Calculated properties

1. a C dangling bond (backed by three Si) with added H near the interface of SiO2 on the polar faces of 4H-SiC (model 2), 0.9 Å into the 4H-SiC from interface 2, the C face, (000-1), of 4H-SiC against SiO2: r²SCAN (remark: one site in one model; a lower structure may be missing; the same calculation in HSE06 missed its lab check) binding energy (positive if bound) relative to interstitial H 7.2 Å into the 4H-SiC (Fermi level at the VBM of 4H-SiC) 3.03 eV, binding energy (positive if bound) relative to interstitial H 7.2 Å into the 4H-SiC (Fermi level at mid-gap of 4H-SiC) 4.33 eV, binding energy (positive if bound) relative to interstitial H 7.2 Å into the 4H-SiC (Fermi level at the CBM of 4H-SiC) 2.05 eV